DFT results

compound; case; method; remark; Ni 2p3/2 binding energy shift relative to the substrate peak [eV]; ΔBE_initial(Ni 2p3/2) vs. substrate peak [eV]; screening component of the substrate-referenced nickel 2p3/2 binding-energy shift [eV]
bare Pnma-NiSi(010) (shortest cell edge along b); "surface Ni atom (bonded to 4 Si, and to S of the adsorbate; 0.2 Å above the adsorbate-free surface's top heavy atom) beside reacted SF4 (split into F2S (on Ni) and 2 × F (on Si)), coverage 0.89 × 10¹⁴ cm⁻²"; r²SCAN ΔSCF on r²SCAN+rVV10 geometries; "its lab check passed, but had no case like this; the thin slab distorts; the surface is metastable, as it has a lower form; other products may be lower"; -0.19; -0.18; -0.01